First-principles data

1. hydroxylated monoclinic HfO2(-111) surface (2.3 terminal OH/nm², 2.3 bridging OH/nm²), N atom (in C4H13N2OZr; bonded to 2 C and Zr, and to Hf of the surface; one of 2 alike) of the adsorbed product of the step O-Zr(NMe2)3* + H2O → O-Zr(NMe2)2(OH)* + HNMe2 (earlier: Zr(NMe2)4 binds at O-H and loses NMe2 as HNMe2), surface coverage 0.76 nm⁻²: HSE06 ΔSCF on r2SCAN+rVV10 geometries (remark: not checked against measurements; the product may have lower forms) N 1s core-electron binding energy shift (ΔCEBE) from N attached to 2 C and one Zr in gaseous Zr(N(CH3)2)4 0.33 eV